Simulation summary

compound; case; functional; remark; result
amorphous In-Ga-O with In:Ga = 3:1; "O atom (bonded to 2 In and 2 Ga; 3.99 Å from the defect) at interstitial H (charge -1; as a hydroxyl; nearest metals In at 2.4 Å, Ga at 2.6 Å, In at 2.6 Å, In at 2.7 Å and In at 2.8 Å)"; DFT-r2SCAN; "such values missed their lab check; a learned potential made the glass; it may ionize in a larger cell; metals trap two of the electrons, and in HSE06 such forms are almost never as stable as charge +1"; "electric quadrupole coupling constant C_Q of the O-17 nucleus -2.83 MHz; EFG asymmetry parameter η 0.63"
Ga2O3 in the amorphous phase; O atom (bonded to 3 Ga at 1.88 to 1.95 Å), pristine, quenched model 6; DFT-r2SCAN; "such values missed their lab check; a learned potential made the glass"; "electric quadrupole coupling constant C_Q of the O-17 nucleus 5.62 MHz; EFG asymmetry parameter η 0.49"
amorphous In-Zn-O with In:Zn = 2:1; O atom (bonded to 3 In and 1 Zn at 2.09 to 2.47 Å), pristine, quenched model 3; DFT-r2SCAN; "such values missed their lab check; a learned potential made the glass"; "electric quadrupole coupling constant C_Q of the O-17 nucleus 2.02 MHz; EFG asymmetry parameter η 0.25"
amorphous multicomponent oxide with In, Ga and Zn cations in a mole ratio of 5:1:3; O atom (bonded to 3 In at 2.08 to 2.10 Å), pristine, quenched model 6; HSE06 on r2SCAN geometries; "such values missed their lab check; a learned potential made the glass"; electric quadrupole coupling constant C_Q of the O-17 nucleus 4.44 MHz
amorphous Ga-Zn-O with Ga:Zn = 1:5; "O atom (of a hydroxyl; neighbours Zn at 1.95 Å (which has 4 O), Zn at 2.03 Å (4 O); H at 0.967 Å; 0.97 Å from the defect) at interstitial H (charge -1; as a hydroxyl; nearest metals Zn at 2.5 Å, Zn at 2.5 Å, Zn at 3.3 Å, Zn at 3.4 Å and Zn at 3.6 Å)"; DFT-r2SCAN; "such values missed their lab check; a learned potential made the glass; it may ionize in a larger cell; metals trap two of the electrons, and in HSE06 such forms are almost never as stable as charge +1; the sign means little, as η is near 1"; "electric quadrupole coupling constant C_Q of the O-17 nucleus 7.11 MHz; EFG asymmetry parameter η 0.92"
amorphous In-Ga-O with In:Ga = 1:2; "O atom (neighbours Ga at 1.89 Å (which has 4 O), Ga at 1.91 Å (4 O), Ga at 1.92 Å (4 O); 1.83 Å from the defect) at an O vacancy holding one H (charge +1; as H on metal; the missing O was bonded to 1 In and 3 Ga; nearest metals Ga at 1.9 Å, Ga at 1.9 Å, Ga at 2.2 Å, In at 2.3 Å and Ga at 3.4 Å)"; LAK on r2SCAN geometries; "such values missed their lab check; a learned potential made the glass"; "electric quadrupole coupling constant C_Q of the O-17 nucleus 4.77 MHz; EFG asymmetry parameter η 0.46"
amorphous Ga-Zn-O with Ga:Zn = 2:1; "O atom (bonded to 3 Ga and 1 Zn; to 2 Ga and 1 Zn without the defect; 3.06 Å from the defect) at an O vacancy with one H 3.0 Å away (charge -1; as H on metal; the missing O was bonded to 2 Ga and 2 Zn; the metals nearest to the vacant site are Ga at 1.1 Å, Ga at 1.7 Å, Zn at 2.5 Å, Ga at 3.2 Å and Zn at 3.4 Å)"; DFT-r2SCAN; "such values missed their lab check; a learned potential made the glass; metals trap two of the electrons; includes a lasting rearrangement of the glass"; "electric quadrupole coupling constant C_Q of the O-17 nucleus -2.50 MHz; EFG asymmetry parameter η 0.64"
amorphous Ga-Zn-O with Ga:Zn = 5:1; O atom (bonded to 3 Ga at 1.82 to 2.06 Å), pristine, quenched model 3; HSE06 on r2SCAN geometries; "such values missed their lab check; a learned potential made the glass"; electric quadrupole coupling constant C_Q of the O-17 nucleus 5.78 MHz
amorphous In-Zn oxide (In:Zn = 1:2); "O atom (bonded to 1 In and 2 Zn; 2.94 Å from the defect) at interstitial H (charge +1; as a hydroxyl; nearest metals Zn at 2.2 Å, In at 2.5 Å, In at 2.7 Å, Zn at 2.8 Å and Zn at 2.9 Å)"; DFT-r2SCAN; "such values missed their lab check; a learned potential made the glass"; "electric quadrupole coupling constant C_Q of the O-17 nucleus 3.92 MHz; EFG asymmetry parameter η 0.33"
amorphous multicomponent oxide with In, Ga and Zn cations in a mole ratio of 3:2:1; "O atom (bonded to 2 In and 2 Ga; to 1 In and 2 Ga without the defect; 3.25 Å from the defect) at an O vacancy with one H 6.8 Å away (charge +1; as H on metal; the missing O was bonded to 2 In, 1 Ga and 1 Zn; the metals nearest to the vacant site are Zn at 1.9 Å, In at 1.9 Å, Ga at 2.3 Å, In at 2.5 Å and In at 3.4 Å)"; DFT-r2SCAN; "such values missed their lab check; a learned potential made the glass; includes a lasting rearrangement of the glass; the sign means little, as η is near 1"; "electric quadrupole coupling constant C_Q of the O-17 nucleus 2.95 MHz; EFG asymmetry parameter η 0.98"
amorphous In-Zn oxide (In:Zn = 1:5); "O atom (bonded to 2 In and 2 Zn; 3.37 Å from the defect) at an O vacancy holding two H (charge +2; as one H on metal and a hydroxyl; the missing O was bonded to 4 Zn; nearest metals Zn at 1.9 Å, Zn at 2.0 Å, Zn at 2.2 Å, Zn at 2.4 Å and Zn at 2.7 Å)"; HSE06 on r2SCAN geometries; "such values missed their lab check; a learned potential made the glass"; electric quadrupole coupling constant C_Q of the O-17 nucleus -2.65 MHz
amorphous multicomponent oxide with In, Ga and Zn cations in a mole ratio of 2:3:1; "O atom (bonded to 1 In and 2 Ga; 2.98 Å from the defect) at an O vacancy (charge +2; the missing O was bonded to 2 In and 2 Ga; nearest metals Ga at 2.2 Å, In at 2.4 Å, In at 2.5 Å, Ga at 3.0 Å and Ga at 3.3 Å)"; HSE06 on r2SCAN geometries; "such values missed their lab check; a learned potential made the glass"; electric quadrupole coupling constant C_Q of the O-17 nucleus 6.43 MHz
amorphous In-Ga-Zn oxide (In:Ga:Zn = 2:1:2); "O atom (bonded to 1 In, 2 Ga and 1 Zn; 2.57 Å from the defect) at an O vacancy holding two H (charge +2; as one H on metal and a hydroxyl; the missing O was bonded to 2 In and 1 Zn; nearest metals In at 1.8 Å, Zn at 2.5 Å, Zn at 2.7 Å, In at 2.8 Å and Zn at 3.2 Å)"; LAK on r2SCAN geometries; "such values missed their lab check; a learned potential made the glass; the structure isn't a minimum in HSE06; includes a lasting rearrangement of the glass"; electric quadrupole coupling constant C_Q of the O-17 nucleus 1.74 MHz
amorphous In-Ga-O with In:Ga = 1:1; "O atom (bonded to 1 In and 2 Ga; 3.64 Å from the defect) at an O vacancy holding one H (charge +1; as H on metal; the missing O was bonded to 1 In and 2 Ga; nearest metals Ga at 1.6 Å, In at 2.2 Å, Ga at 2.8 Å, In at 3.4 Å and Ga at 3.6 Å)"; DFT-r2SCAN; "such values missed their lab check; a learned potential made the glass; includes a lasting rearrangement of the glass"; "electric quadrupole coupling constant C_Q of the O-17 nucleus -5.30 MHz; EFG asymmetry parameter η 0.79"
InGaZnO4 in a low-density amorphous state at 5.24 g/cm³; "O atom (bonded to 2 In and 1 Ga; 2.93 Å from the defect) at an O vacancy with one H 2.1 Å away (charge -1; as H on metal; the missing O was bonded to 2 Ga and 1 Zn; the metals nearest to the vacant site are Ga at 1.4 Å, Ga at 1.4 Å, Zn at 1.9 Å, Ga at 3.8 Å and In at 3.8 Å)"; HSE06 on r2SCAN geometries; "such values missed their lab check; a learned potential made the glass; metals trap two of the electrons, and in HSE06 such forms are almost never as stable as charge +1"; electric quadrupole coupling constant C_Q of the O-17 nucleus 5.18 MHz
amorphous Ga-Zn-O with Ga:Zn = 1:2; "O atom (bonded to 2 Ga and 1 Zn; 3.79 Å from the defect) at interstitial H (charge -1; as a hydroxyl; nearest metals Zn at 2.3 Å, Zn at 2.4 Å, Zn at 2.4 Å, Zn at 2.7 Å and Ga at 2.9 Å)"; DFT-r2SCAN; "such values missed their lab check; a learned potential made the glass; it may ionize in a larger cell; metals trap two of the electrons, and in HSE06 such forms are almost never as stable as charge +1; includes a lasting rearrangement of the glass"; "electric quadrupole coupling constant C_Q of the O-17 nucleus 4.04 MHz; EFG asymmetry parameter η 0.54"
amorphous In-Ga-O with In:Ga = 1:5; "O atom (bonded to 1 In and 2 Ga; 3.72 Å from the defect) at an O vacancy holding two H (charge +2; as one H on metal and a hydroxyl; the missing O was bonded to 1 In and 2 Ga; nearest metals Ga at 1.8 Å, Ga at 1.9 Å, In at 2.5 Å, Ga at 3.2 Å and Ga at 3.6 Å)"; HSE06 on r2SCAN geometries; "such values missed their lab check; a learned potential made the glass"; electric quadrupole coupling constant C_Q of the O-17 nucleus 5.58 MHz
amorphous In-Ga-Zn oxide (In:Ga:Zn = 3:1:1); "O atom (bonded to 1 In, 1 Ga and 1 Zn; 2.68 Å from the defect) at interstitial H (charge -1; as a hydroxyl; nearest metals Ga at 2.6 Å, Ga at 2.7 Å, In at 2.7 Å, In at 2.8 Å and In at 3.2 Å)"; LAK on r2SCAN geometries; "such values missed their lab check; a learned potential made the glass; metals trap two of the electrons, and in HSE06 such forms are almost never as stable as charge +1"; electric quadrupole coupling constant C_Q of the O-17 nucleus 4.11 MHz
In2O3 in the amorphous phase; O atom (bonded to 4 In at 2.16 to 2.24 Å), pristine, quenched model 7; DFT-r2SCAN; "such values missed their lab check; a learned potential made the glass"; "electric quadrupole coupling constant C_Q of the O-17 nucleus 2.98 MHz; EFG asymmetry parameter η 0.69"
amorphous multicomponent oxide with In, Ga and Zn cations in a mole ratio of 1:2:1; O atom (bonded to 1 In, 1 Ga and 1 Zn at 1.88 to 2.15 Å), pristine, quenched model 7; HSE06 on r2SCAN geometries; "such values missed their lab check; a learned potential made the glass; the sign means little, as η is near 1"; electric quadrupole coupling constant C_Q of the O-17 nucleus 4.01 MHz
amorphous Ga-Zn-O with Ga:Zn = 1:1; "O atom (bonded to 2 Ga and 1 Zn; to 3 Ga without the defect; 2.01 Å from the defect) at an O vacancy (charge +2; the missing O was bonded to 1 Ga and 3 Zn; nearest metals Ga at 2.1 Å, Zn at 2.7 Å, Zn at 2.8 Å, Zn at 2.9 Å and Ga at 3.2 Å)"; HSE06 on r2SCAN geometries; "such values missed their lab check; a learned potential made the glass; includes a lasting rearrangement of the glass"; electric quadrupole coupling constant C_Q of the O-17 nucleus 6.09 MHz
amorphous multicomponent oxide with In, Ga and Zn cations in a mole ratio of 1:4:1; "O atom (bonded to 1 Ga and 2 Zn; 2.44 Å from the defect) at an O vacancy holding one H (charge -1; as H on metal; the missing O was bonded to 3 Ga and 1 Zn; nearest metals Ga at 1.5 Å, Ga at 1.8 Å, Zn at 2.2 Å, Ga at 2.4 Å and Zn at 3.4 Å)"; HSE06 on r2SCAN geometries; "such values missed their lab check; a learned potential made the glass; it may ionize in a larger cell; metals trap two of the electrons, and in HSE06 such forms are almost never as stable as charge +1"; electric quadrupole coupling constant C_Q of the O-17 nucleus 5.52 MHz
amorphous In-Zn-O with In:Zn = 1:1; O atom (bonded to 3 In at 2.02 to 2.32 Å), pristine, quenched model 5; HSE06 on r2SCAN geometries; "such values missed their lab check; a learned potential made the glass"; electric quadrupole coupling constant C_Q of the O-17 nucleus 6.34 MHz
amorphous In-Zn-O with In:Zn = 5:1; O atom (bonded to 3 In and 1 Zn at 2.05 to 2.23 Å) (the lower in coupling of 2 such), pristine, quenched model 7; HSE06 on r2SCAN geometries; "such values missed their lab check; a learned potential made the glass"; electric quadrupole coupling constant C_Q of the O-17 nucleus -2.26 MHz